DFT results

With r²SCAN+rVV10, we obtain for C7H9AuN4S2 (P-1) a per-atom electron population of the occupied Au(5d) states of 9.6, a normalized first moment of the occupied Au 5d projected density of states about the VBM of -3.19 eV, a per-atom electron population of the occupied C(2p) states of 2.6, a normalized first moment of the occupied C 2p projected density of states about the VBM of -6.04 eV, a per-atom electron population of the occupied N(2p) states of 3.2 and a normalized first moment of the occupied N 2p projected density of states about the VBM of -5.04 eV.
Calculations on Pd3InSb2 (P21/m) with r²SCAN yield a per-atom electron population of the occupied Sb(5s) states of 1.7, an occupied Sb 5s band centre relative to EF of -9.56 eV, a per-atom electron population of the occupied Sb(5p) states of 3.2 and an occupied Sb 5p band centre relative to EF of -3.70 eV.